DFT results

Calculations on Zr2HfGeO8 (I-4) (SL with (m, n) = (1, 1)) with LAK yield a lowest photon energy hν with α ≥ 10 μm⁻¹ of 5.150 eV, a reflectivity at 589 nm of 13.47 %, an optical constant n at 589 nm of 2.160, an extinction coefficient at 589 nm of 0.000, an optical constant n at 193 nm of 2.712 and an extinction coefficient at 193 nm of 0.865.

Calculations on MgZnC (P4/mmm) (SL with (m, n) = (4, 4)) with HSE06 yield a lowest photon energy hν with α ≥ 10 μm⁻¹ of 2.781 eV, a reflectivity at 589 nm of 26.94 %, an optical constant n at 589 nm of 3.144, an extinction coefficient at 589 nm of 0.200, an optical constant n at 193 nm of 2.404 and an extinction coefficient at 193 nm of 2.255.

With evGW@r2SCAN, we obtain for Mg3ZnSe2S2 (Pm) (SL with (m, n) = (2, 2)) a lowest photon energy hν with α ≥ 10 μm⁻¹ of 5.466 eV, a reflectivity at 589 nm of 11.89 %, an optical constant n at 589 nm of 2.052, an extinction coefficient at 589 nm of 0.000, an optical constant n at 193 nm of 2.790 and an extinction coefficient at 193 nm of 0.572.